transition-state theory on RPBE//r²SCAN+rVV10 predicts that the reaction O-ZrI3* + NH3 → O-ZrI2(NH2)* + HI (co-reactant's ligand exchange; following O-H* + ZrI4 → O-ZrI3* + HI; the grafted Zr is bonded to one O and one OH of the surface) on (101)-oriented alpha-cristobalite SiO2 with a silanol number of 4.9 OH/nm2 (all single silanols) (slab area 1.63 nm² per cell) (remark: r2SCAN+rVV10 missed its lab check on barriers) has a log10 of the rate of crossing the barrier in s⁻¹ (from the gas at 1 Torr, per free site, 200 °C) of -8.0, a log10 of the rate of crossing the barrier in s⁻¹ (from the gas at 1 Torr, per free site, 300 °C) of -6.2, a log10 of the rate of crossing the barrier in s⁻¹ (from the gas at 1 Torr, per free site, 400 °C) of -5.0, a log10 of the rate constant of crossing the barrier in s⁻¹ (from the adsorbed state, 100 °C) of -7.6, a log10 of the rate constant of crossing the barrier in s⁻¹ (from the adsorbed state, 200 °C) of -3.4 and a log10 of the rate constant of crossing the barrier in s⁻¹ (from the adsorbed state, 300 °C) of -0.6.